Computed values

reaction of adsorbed MoO2Cl2 with adsorbed AlH3 to form adsorbed AlH3Cl and MoO2Cl on Mo(110) / harmonic transition-state theory on optB88-vdW//rev-vdW-DF2 (remark: the same calculation in rev-vdW-DF2 missed its lab check on barriers; a bond is so stretched that an adsorbate may be little more than its pieces; only an estimate, as no saddle converged) / log10 of the backward rate constant in s⁻¹ (300 °C, per site at unit coverages): -0.7
oxygen interstitial defect in amorphous In-Ga-Zn oxide of metal composition In:Ga:Zn = 1:3:2, site hosting a peroxo group at net defect charge 0, with Ga–O (1.87 Å) and Zn–O (2.07 Å) bonds to one atom and two In–O bonds (2.19, 2.25 Å) to the other / r2SCAN (remark: a learned potential made the glass; not checked against measurements, and a related check on crystals missed; the RPA puts such levels lower in energy; one site in one model) / transition level below conduction band (0/-2): 1.16 eV